Relaxed structures from a DFT study of Ru(CH3)Cp(CO)2 adsorbed on Ru(0001) precovered with 6.3 CH3 per nm²

They can include metastable forms and reference structures, such as a clean host or a free molecule. Learned potentials proposed many of the starting structures, and made any amorphous part.

A slab (C18H38O2Ru101), relaxed in rev-vdW-DF2 with the first 50 atoms held:
159
Lattice="13.5531 0 0 -6.7765 11.7373 0 0 0 27.5" pbc="T T F"
Ru 0 1.565 6
Ru 2.711 1.565 6
Ru 5.421 1.565 6
Ru 8.132 1.565 6
Ru 10.842 1.565 6
Ru -1.355 3.912 6
Ru 1.355 3.912 6
Ru 4.066 3.912 6
Ru 6.777 3.912 6
Ru 9.487 3.912 6
Ru -2.711 6.26 6
Ru 0 6.26 6
Ru 2.711 6.26 6
Ru 5.421 6.26 6
Ru 8.132 6.26 6
Ru -4.066 8.607 6
Ru -1.355 8.607 6
Ru 1.355 8.607 6
Ru 4.066 8.607 6
Ru 6.776 8.607 6
Ru -5.421 10.955 6
Ru -2.711 10.955 6
Ru 0 10.955 6
Ru 2.711 10.955 6
Ru 5.421 10.955 6
Ru 1.355 0.782 8.138
Ru 4.066 0.782 8.138
Ru 6.777 0.782 8.138
Ru 9.487 0.782 8.138
Ru 12.198 0.782 8.138
Ru 0 3.13 8.138
Ru 2.711 3.13 8.138
Ru 5.421 3.13 8.138
Ru 8.132 3.13 8.138
Ru 10.843 3.13 8.138
Ru -1.355 5.477 8.138
Ru 1.355 5.477 8.138
Ru 4.066 5.477 8.138
Ru 6.777 5.477 8.138
Ru 9.487 5.477 8.138
Ru -2.711 7.825 8.138
Ru 0 7.825 8.138
Ru 2.711 7.825 8.138
Ru 5.421 7.825 8.138
Ru 8.132 7.825 8.138
Ru -4.066 10.172 8.138
Ru -1.355 10.172 8.138
Ru 1.355 10.172 8.138
Ru 4.066 10.172 8.138
Ru 6.777 10.172 8.138
Ru 8.127 1.549 10.25
Ru -0.004 1.557 10.268
Ru 2.716 1.552 10.269
Ru 5.432 1.556 10.253
Ru 10.84 1.575 10.272
Ru -1.364 3.916 10.28
Ru 1.364 3.928 10.268
Ru 4.071 3.906 10.259
Ru 6.765 3.883 10.26
Ru 9.498 3.9 10.259
Ru 0.012 6.24 10.271
Ru -2.701 6.268 10.26
Ru 2.708 6.265 10.284
Ru 5.41 6.267 10.264
Ru 8.136 6.272 10.253
Ru -4.063 8.625 10.26
Ru -1.361 8.606 10.26
Ru 1.377 8.602 10.269
Ru 4.079 8.614 10.257
Ru 6.759 8.617 10.284
Ru -5.432 10.931 10.29
Ru 5.424 10.93 10.286
Ru -2.721 10.95 10.278
Ru 0.004 10.984 10.293
Ru 2.714 10.963 10.267
Ru 1.371 0.797 12.318
Ru 4.126 0.789 12.336
Ru 9.429 0.796 12.325
Ru 12.18 0.824 12.322
Ru 0.036 3.112 12.309
Ru 2.66 3.091 12.324
Ru 8.119 3.175 12.318
Ru 4.067 5.439 12.346
Ru 9.446 5.435 12.291
Ru -1.389 5.508 12.343
Ru 6.81 5.458 12.273
Ru -2.682 7.771 12.344
Ru 2.771 7.836 12.332
Ru 8.188 7.812 12.33
Ru 0.03 7.856 12.293
Ru -1.328 10.136 12.318
Ru 1.352 10.126 12.326
Ru 10.856 3.143 12.387
Ru 5.365 3.192 12.354
Ru 1.342 5.494 12.401
Ru 5.421 7.778 12.421
Ru -4.007 10.161 12.388
Ru 4.027 10.173 12.416
Ru 6.776 10.159 12.5
Ru 6.778 0.794 12.59
C 6.759 8.326 13.935
C 5.218 11.055 13.913
C 8.116 4.747 14.04
C 1.331 2.26 14.059
C 0.133 9.278 14.064
H 4.244 0.893 14.249
C 4.747 4.116 14.236
C 5.4 0.84 14.279
H 9.318 0.763 14.264
C 8.17 0.853 14.284
H 4.227 5.134 14.307
C -2.236 6.89 14.268
O 12.03 0.475 14.421
H 1.298 1.196 14.428
H 7.249 5.348 14.41
H -1.607 5.957 14.39
O 7.767 7.757 14.444
H 1.046 9.808 14.431
H 0.392 2.72 14.453
C 10.977 3.237 14.534
H 8.058 3.751 14.531
H 9.005 5.253 14.475
H 0.199 8.261 14.508
H -0.735 9.778 14.535
C -3.644 10.089 14.505
H 2.164 2.75 14.602
C 1.161 5.48 14.553
H 2.551 7.696 14.72
H 4.063 3.442 14.772
H 5.654 4.254 14.844
H -3.186 6.673 14.777
H -1.698 7.652 14.849
Ru 5.248 9.286 14.821
H -2.6 9.907 14.793
H 7.881 0.005 14.922
H 5.652 1.735 14.864
H 7.999 1.776 14.858
H 10.179 2.602 14.945
H -1.622 2.841 14.903
H 10.847 4.255 14.922
H 0.35 4.81 14.875
H -4.252 9.272 14.909
H -1.201 11.688 14.902
H 2.101 5.116 14.998
H 0.943 6.468 14.984
H -3.953 11.042 14.959
H -6.016 10.785 15.097
C 3.281 8.14 15.401
H 2.507 10.231 15.741
H 4.703 6.435 15.754
C 6.884 10.309 15.829
C 4.393 7.451 15.977
C 3.228 9.451 15.968
H 7.458 9.569 16.398
H 6.454 11.08 16.478
C 5.054 8.343 16.855
C 4.324 9.59 16.851
H 4.553 10.471 17.442
H 5.934 8.117 17.45

A slab (C18H38O2Ru101), relaxed in rev-vdW-DF2 with the first 50 atoms held:
159
Lattice="13.5531 0 0 -6.7765 11.7373 0 0 0 27.5" pbc="T T F"
Ru 0 1.565 6
Ru 2.711 1.565 6
Ru 5.421 1.565 6
Ru 8.132 1.565 6
Ru 10.842 1.565 6
Ru -1.355 3.912 6
Ru 1.355 3.912 6
Ru 4.066 3.912 6
Ru 6.777 3.912 6
Ru 9.487 3.912 6
Ru -2.711 6.26 6
Ru 0 6.26 6
Ru 2.711 6.26 6
Ru 5.421 6.26 6
Ru 8.132 6.26 6
Ru -4.066 8.607 6
Ru -1.355 8.607 6
Ru 1.355 8.607 6
Ru 4.066 8.607 6
Ru 6.776 8.607 6
Ru -5.421 10.955 6
Ru -2.711 10.955 6
Ru 0 10.955 6
Ru 2.711 10.955 6
Ru 5.421 10.955 6
Ru 1.355 0.782 8.138
Ru 4.066 0.782 8.138
Ru 6.777 0.782 8.138
Ru 9.487 0.782 8.138
Ru 12.198 0.782 8.138
Ru 0 3.13 8.138
Ru 2.711 3.13 8.138
Ru 5.421 3.13 8.138
Ru 8.132 3.13 8.138
Ru 10.843 3.13 8.138
Ru -1.355 5.477 8.138
Ru 1.355 5.477 8.138
Ru 4.066 5.477 8.138
Ru 6.777 5.477 8.138
Ru 9.487 5.477 8.138
Ru -2.711 7.825 8.138
Ru 0 7.825 8.138
Ru 2.711 7.825 8.138
Ru 5.421 7.825 8.138
Ru 8.132 7.825 8.138
Ru -4.066 10.172 8.138
Ru -1.355 10.172 8.138
Ru 1.355 10.172 8.138
Ru 4.066 10.172 8.138
Ru 6.777 10.172 8.138
Ru -0.001 1.561 10.265
Ru 2.712 1.58 10.269
Ru 5.425 1.563 10.261
Ru 8.132 1.553 10.275
Ru 10.846 1.563 10.26
Ru -1.362 3.911 10.264
Ru 1.363 3.904 10.269
Ru 4.057 3.91 10.273
Ru 6.78 3.914 10.261
Ru 9.491 3.927 10.268
Ru -2.724 6.266 10.266
Ru 0.01 6.269 10.274
Ru 2.721 6.256 10.26
Ru 5.409 6.252 10.29
Ru 8.142 6.25 10.269
Ru -4.061 8.603 10.267
Ru -1.358 8.61 10.258
Ru 1.357 8.6 10.275
Ru 4.062 8.605 10.264
Ru 6.778 8.624 10.274
Ru -5.429 10.944 10.268
Ru -2.7 10.951 10.279
Ru -0.009 10.954 10.266
Ru 2.703 10.96 10.272
Ru 5.435 10.95 10.274
Ru 1.389 0.77 12.33
Ru 4.037 0.755 12.334
Ru 12.173 0.802 12.346
Ru 5.462 3.124 12.337
Ru 8.099 3.113 12.323
Ru 10.833 3.086 12.342
Ru 0.003 3.167 12.337
Ru -1.323 5.454 12.317
Ru 1.33 5.472 12.337
Ru 4.055 5.473 12.33
Ru 6.766 5.517 12.339
Ru -0.025 7.841 12.346
Ru 5.457 7.79 12.343
Ru 8.117 7.806 12.334
Ru 4.033 10.144 12.326
Ru -4.07 10.208 12.339
Ru 1.394 10.164 12.341
Ru 6.772 0.806 12.35
Ru 9.523 0.796 12.35
Ru 2.753 3.157 12.391
Ru 9.524 5.462 12.395
Ru -2.687 7.844 12.354
Ru 2.719 7.844 12.359
Ru -1.34 10.142 12.367
Ru 6.745 10.199 12.407
C 2.745 0.016 14.041
C 6.757 7.014 14.046
C 10.812 1.556 14.089
C 6.803 2.36 14.052
C -0.033 4.715 14.056
C -1.322 8.579 14.058
C 2.706 9.389 14.062
H 7.674 7.533 14.437
H 3.651 0.521 14.468
H 1.859 0.553 14.468
H 9.9 1.023 14.48
H 11.691 1.033 14.537
H 6.788 1.317 14.472
H 10.785 2.576 14.543
H 7.722 2.845 14.475
H 5.937 2.889 14.519
C 3.004 3.384 14.515
H -0.034 3.668 14.468
H -0.915 5.231 14.508
H 0.874 5.215 14.484
C 9.634 5.363 14.542
H 6.772 5.986 14.493
H 5.882 7.537 14.508
H -2.2 8.032 14.491
H -0.408 8.059 14.464
H 2.703 8.347 14.486
H -1.327 9.595 14.53
H 1.798 9.892 14.49
H 3.584 9.909 14.517
H -4.043 10.721 14.479
C 6.605 10.295 14.551
H 3.224 4.423 14.822
H 3.796 2.738 14.918
H 10.521 4.828 14.915
H 8.74 4.864 14.949
H 9.661 6.391 14.936
H 5.695 9.815 14.943
H 6.631 11.333 14.919
H 2.049 3.087 14.98
H 7.473 9.76 14.966
H -4.097 8.767 15.677
O 5.185 0.659 16.515
C -3.966 8.749 16.757
C -1.82 11.373 17.015
H -2.76 6.893 17.082
O 0.594 8.792 17.156
C -0.468 9.173 17.433
H -5.067 10.589 17.433
C -3.264 7.761 17.5
C -4.48 9.711 17.689
Ru -2.183 9.75 17.84
C -3.339 8.099 18.89
C -4.103 9.306 18.998
H -0.411 11.1 19.49
C -1.398 10.646 19.636
H -2.92 7.527 19.713
H -4.336 9.831 19.92
H -2.096 11.421 19.979
H -1.317 9.858 20.396

A slab (C18H38O2Ru101), relaxed in rev-vdW-DF2 with the first 50 atoms held:
159
Lattice="13.5531 0 0 -6.7765 11.7373 0 0 0 27.5" pbc="T T F"
Ru 0 1.565 6
Ru 2.711 1.565 6
Ru 5.421 1.565 6
Ru 8.132 1.565 6
Ru 10.842 1.565 6
Ru -1.355 3.912 6
Ru 1.355 3.912 6
Ru 4.066 3.912 6
Ru 6.776 3.912 6
Ru 9.487 3.912 6
Ru -2.711 6.26 6
Ru 0 6.26 6
Ru 2.711 6.26 6
Ru 5.421 6.26 6
Ru 8.132 6.26 6
Ru -4.066 8.607 6
Ru -1.355 8.607 6
Ru 1.355 8.607 6
Ru 4.066 8.607 6
Ru 6.776 8.607 6
Ru -5.421 10.955 6
Ru -2.711 10.955 6
Ru 0 10.955 6
Ru 2.711 10.955 6
Ru 5.421 10.955 6
Ru 1.355 0.782 8.138
Ru 4.066 0.782 8.138
Ru 6.776 0.782 8.138
Ru 9.487 0.782 8.138
Ru 12.198 0.782 8.138
Ru 0 3.13 8.138
Ru 2.711 3.13 8.138
Ru 5.421 3.13 8.138
Ru 8.132 3.13 8.138
Ru 10.842 3.13 8.138
Ru -1.355 5.477 8.138
Ru 1.355 5.477 8.138
Ru 4.066 5.477 8.138
Ru 6.776 5.477 8.138
Ru 9.487 5.477 8.138
Ru -2.711 7.825 8.138
Ru 0 7.825 8.138
Ru 2.711 7.825 8.138
Ru 5.421 7.825 8.138
Ru 8.132 7.825 8.138
Ru -4.066 10.172 8.138
Ru -1.355 10.172 8.138
Ru 1.355 10.172 8.138
Ru 4.066 10.172 8.138
Ru 6.776 10.172 8.138
Ru -0.002 1.562 10.266
Ru 2.71 1.573 10.261
Ru 5.424 1.562 10.26
Ru 8.135 1.551 10.272
Ru 10.847 1.562 10.259
Ru -1.36 3.909 10.263
Ru 1.363 3.899 10.274
Ru 4.058 3.907 10.271
Ru 6.778 3.916 10.258
Ru 9.494 3.927 10.268
Ru 8.142 6.249 10.271
Ru -2.727 6.267 10.266
Ru 0.005 6.268 10.269
Ru 2.722 6.258 10.269
Ru 5.409 6.253 10.287
Ru -4.063 8.605 10.269
Ru -1.36 8.612 10.258
Ru 1.356 8.599 10.276
Ru 4.064 8.602 10.263
Ru 6.776 8.623 10.276
Ru -5.429 10.947 10.269
Ru -2.699 10.953 10.278
Ru -0.009 10.951 10.266
Ru 2.704 10.959 10.271
Ru 5.436 10.952 10.273
Ru 1.393 0.783 12.333
Ru 4.036 0.767 12.339
Ru 6.776 0.8 12.346
Ru 9.525 0.795 12.348
Ru 12.175 0.803 12.346
Ru 5.476 3.102 12.329
Ru 8.105 3.114 12.318
Ru 10.835 3.086 12.341
Ru 0.007 3.167 12.346
Ru -1.331 5.451 12.314
Ru 1.307 5.485 12.321
Ru 6.776 5.515 12.339
Ru -0.03 7.844 12.347
Ru 5.461 7.795 12.342
Ru 8.115 7.805 12.335
Ru 4.038 10.143 12.325
Ru -4.069 10.214 12.34
Ru 1.395 10.16 12.34
Ru 2.76 3.181 12.383
Ru 4.054 5.433 12.369
Ru 9.52 5.461 12.4
Ru -2.69 7.847 12.353
Ru 2.71 7.855 12.354
Ru -1.342 10.145 12.368
Ru 6.745 10.2 12.403
C 2.743 0.05 14.038
C 6.752 7.012 14.046
C 10.811 1.555 14.088
C 6.822 2.339 14.055
C -0.07 4.725 14.064
C -1.325 8.578 14.062
C 2.707 9.39 14.061
C 3.335 4.087 14.273
H 7.759 2.82 14.448
H 3.845 5.113 14.357
H 1.857 0.579 14.475
H 3.648 0.565 14.46
H 9.9 1.021 14.479
H 11.69 1.031 14.535
H 6.837 1.286 14.455
H 10.785 2.574 14.541
H -0.014 3.682 14.481
H -0.983 5.195 14.505
H 0.793 5.291 14.49
C 9.617 5.367 14.55
H 6.757 5.98 14.488
H 5.867 7.534 14.494
H 7.661 7.527 14.456
H -2.205 8.025 14.482
H -0.413 8.062 14.475
H 2.707 8.347 14.485
H -1.339 9.595 14.534
H 1.806 9.894 14.499
H 3.593 9.907 14.507
C 6.611 10.295 14.549
H -4.031 10.753 14.471
H 5.98 2.845 14.574
H 4.009 3.408 14.816
H 2.421 4.219 14.87
H 10.486 4.805 14.926
H 9.672 6.392 14.95
H 5.701 9.816 14.942
H 6.638 11.333 14.918
H 8.709 4.891 14.952
H 7.479 9.759 14.96
H -4.043 8.838 15.631
O 4.847 1.084 16.632
C -3.941 8.874 16.714
O 0.552 9.372 17.049
C 4.711 0.017 17.073
H -2.588 7.142 17.144
H -5.214 10.633 17.287
C -0.534 9.652 17.352
C -3.179 7.976 17.515
C -4.562 9.818 17.594
Ru -2.282 10.066 17.815
C -3.325 8.354 18.886
C -4.191 9.496 18.928
H -0.587 11.476 19.497
C -1.526 10.93 19.64
H -2.879 7.853 19.739
H -4.5 10.03 19.823
H -2.279 11.621 20.041
H -1.356 10.114 20.355

A slab (C10H30Ru100), relaxed in rev-vdW-DF2 with the first 50 atoms held:
140
Lattice="13.5531 0 0 -6.7765 11.7373 0 0 0 27.5" pbc="T T F"
Ru 0 1.565 6
Ru 2.711 1.565 6
Ru 5.421 1.565 6
Ru 8.132 1.565 6
Ru 10.842 1.565 6
Ru -1.355 3.912 6
Ru 1.355 3.912 6
Ru 4.066 3.912 6
Ru 6.777 3.912 6
Ru 9.487 3.912 6
Ru -2.711 6.26 6
Ru 0 6.26 6
Ru 2.711 6.26 6
Ru 5.421 6.26 6
Ru 8.132 6.26 6
Ru -4.066 8.607 6
Ru -1.355 8.607 6
Ru 1.355 8.607 6
Ru 4.066 8.607 6
Ru 6.776 8.607 6
Ru -5.421 10.955 6
Ru -2.711 10.955 6
Ru 0 10.955 6
Ru 2.711 10.955 6
Ru 5.421 10.955 6
Ru 1.355 0.782 8.138
Ru 4.066 0.782 8.138
Ru 6.777 0.782 8.138
Ru 9.487 0.782 8.138
Ru 12.198 0.782 8.138
Ru 0 3.13 8.138
Ru 2.711 3.13 8.138
Ru 5.421 3.13 8.138
Ru 8.132 3.13 8.138
Ru 10.843 3.13 8.138
Ru -1.355 5.477 8.138
Ru 1.355 5.477 8.138
Ru 4.066 5.477 8.138
Ru 6.777 5.477 8.138
Ru 9.487 5.477 8.138
Ru -2.711 7.825 8.138
Ru 0 7.825 8.138
Ru 2.711 7.825 8.138
Ru 5.421 7.825 8.138
Ru 8.132 7.825 8.138
Ru -4.066 10.172 8.138
Ru -1.355 10.172 8.138
Ru 1.355 10.172 8.138
Ru 4.066 10.172 8.138
Ru 6.777 10.172 8.138
Ru -0.008 1.548 10.282
Ru 2.717 1.55 10.275
Ru 5.429 1.552 10.256
Ru 8.123 1.552 10.253
Ru 10.84 1.573 10.288
Ru -1.366 3.914 10.282
Ru 1.361 3.918 10.251
Ru 4.081 3.905 10.253
Ru 6.767 3.886 10.263
Ru 9.495 3.909 10.251
Ru 0.007 6.233 10.268
Ru 2.705 6.25 10.284
Ru -2.706 6.273 10.258
Ru 5.419 6.279 10.261
Ru 8.141 6.268 10.253
Ru -4.061 8.612 10.264
Ru -1.374 8.611 10.267
Ru 1.37 8.604 10.265
Ru 4.069 8.617 10.287
Ru 6.765 8.606 10.283
Ru 2.72 10.95 10.266
Ru -5.417 10.956 10.271
Ru -2.71 10.958 10.27
Ru 0.001 10.983 10.291
Ru 5.414 10.958 10.288
Ru 1.363 0.821 12.346
Ru 9.431 0.759 12.336
Ru 0.051 3.15 12.313
Ru 2.677 3.108 12.316
Ru 8.133 3.167 12.317
Ru 4.112 5.442 12.338
Ru 9.461 5.431 12.312
Ru 6.833 5.497 12.304
Ru 5.4 7.833 12.332
Ru 0.001 7.855 12.276
Ru 8.126 7.872 12.344
Ru -4.078 10.149 12.349
Ru -1.337 10.126 12.336
Ru 1.347 10.123 12.336
Ru 4.076 10.154 12.34
Ru 4.111 0.782 12.353
Ru 12.138 0.788 12.373
Ru 10.883 3.081 12.378
Ru 5.381 3.191 12.356
Ru -1.392 5.495 12.36
Ru 1.387 5.528 12.379
Ru -2.687 7.755 12.382
Ru 2.745 7.784 12.372
Ru 6.796 10.144 12.361
Ru 6.765 0.78 12.599
C 1.408 2.347 14.061
C 8.189 4.749 14.056
C 0.06 9.323 14.05
C -5.404 9.376 14.056
H 9.285 0.63 14.254
H 4.203 0.834 14.257
C 5.368 0.821 14.287
C 8.149 0.822 14.289
C 11.469 2.266 14.29
C 4.834 4.152 14.254
H -1.579 5.809 14.338
C 1.869 6.397 14.293
C -2.181 6.788 14.264
H 11.964 1.243 14.399
H 1.344 1.282 14.435
H 4.478 5.226 14.359
H 7.326 5.351 14.439
H 2.438 7.381 14.397
H 0.531 2.878 14.495
H 8.075 3.723 14.48
H 9.09 5.178 14.546
H 0.1 8.307 14.49
H 8.155 8.343 14.498
H -0.843 9.81 14.491
H 0.963 9.843 14.463
H -4.496 9.896 14.47
H 7.256 9.895 14.497
H 2.296 2.787 14.563
H 8.046 1.764 14.848
H -1.418 2.962 14.819
H 4.092 3.542 14.79
H 5.766 4.159 14.838
H 2.483 5.673 14.849
H -3.105 6.561 14.814
H 0.93 6.558 14.845
H 5.596 1.724 14.869
H 10.534 2.17 14.864
H -1.59 7.491 14.866
H -1.214 11.677 14.915
H 7.832 0.004 14.951
